First-principles data

The (10-10) face of hexagonal La3RhIn3Sn2 in P-62m (13.3 Å thick film) was studied in DFT-PBEsol, where its work function equals 3.21 eV.

Within DFT-PBEsol, the (0001) face of hexagonal SnGe in P6_3/mmc (H-passivated thin film, t = 14.1 Å) (remark: doubtful) is found to have a work function of 4.37 eV.

A (100)-oriented film of CePd2Si2 (roughly 8 Å in thickness, outermost Ce sites occupied by Ca) was studied in DFT-r2SCAN (remark: doubtful), where its work function equals 4.08 eV.

The (100) face of tetragonal ZrNi2Al5 in I4/mmm (6.0 Å thick film) was studied in DFT-r2SCAN (remark: doubtful: the k-mesh, or the interpolation on it, may be too coarse), where its work function equals 4.45 eV.

Within DFT-r2SCAN, the (100) face of tetragonal FeRh2Pt in I-4m2 (7.6 Å thick film) is found to have a work function of 4.86 eV.

The (110) face of cubic RhAuCuZn in F-43m (8.5 Å thick film) was studied in DFT-HSE06 (remark: doubtful), where its work function equals 4.73 eV.

The (010) face of monoclinic ZrNbNiP in P2_1/m (5.3 Å thick film) was studied in HISS, where its work function equals 3.54 eV.

The (10-11) face of rhombohedral La2AuAl6Ge4 in R-3m (11.0 Å thick film) was studied in r²SCAN+SOC, where its work function equals 3.46 eV.

The (101) face of tetragonal Ti5TaIn4 in P4/mmm (11.7 Å thick film) was studied in DFT-HSE06, where its work function equals 3.76 eV.

The (100) face of tetragonal BaZn2Sb2 in P4/nmm (10.1 Å thick film) was studied in DFT-HSE06, where its work function equals 3.55 eV.

Within DFT-PBEsol, the (110) face of cubic MgLa2Al in Fm-3m (8.1 Å thick film) is found to have a work function of 3.33 eV.

Within DFT-r2SCAN, the (001) face of tetragonal La2BiTe in I4_1/amd (9.7 Å thick film) (remark: doubtful) is found to have a work function of 3.02 eV.